[r²SCAN] Co₁₅Ni₂Pb in Cmcm (remark: the magnetic order is undecided): largest atomic moment = 2.02 μB, magnetisation = 1.54 T, size of the spin polarisation at Fermi level = 57 %, lead of parallel spins over the best other order = 0.0 meV per magnetic atom
[GGA-PBEsol] CoNi₂Rh₂IrPt₄ in P4mm (remark: the magnetic order is undecided): largest atomic moment = 1.92 μB, magnetisation = 0.00 T, size of the spin polarisation at Fermi level = 0.00 %, lead of parallel spins over the best other order = -2 meV per magnetic atom
[r²SCAN] Na₂₂Sb₇S₃₁ in P2 (remark: the magnetic order is undecided): largest atomic moment = 0.20 μB, magnetisation = 0.00 T, lead of parallel spins over the best other order = -1 meV per magnetic atom
[r²SCAN] GdSn₂₂SbO₄₈ in Cmm2 (remark: the magnetic order is undecided): largest atomic moment = 6.82 μB, magnetisation = 0.09 T, lead of parallel spins over the best other order = 0.0 meV per magnetic atom
[r²SCAN] Al₂Cr₃N₆ in P6₃22: largest atomic moment = 0.47 μB, magnetisation = 0.00 T, lead of parallel spins over the best other order = -3 meV per magnetic atom
[HSE06] RaMo₆O₁₂ in P1: largest atomic moment = 0.69 μB, magnetisation = 0.00 T
[r²SCAN] Nb₁₄CrB₃₀ in P6/mmm: largest atomic moment = 2.70 μB, magnetisation = 0.09 T, size of the spin polarisation at Fermi level = 11 %, lead of parallel spins over the best other order = 12 meV per magnetic atom
[r²SCAN+U] Bi₂₄Cu₇FeO₄₈ in C2 (remark: the magnetic order is undecided): largest atomic moment = 2.58 μB, magnetisation = 0.03 T, lead of parallel spins over the best other order = 0.0 meV per magnetic atom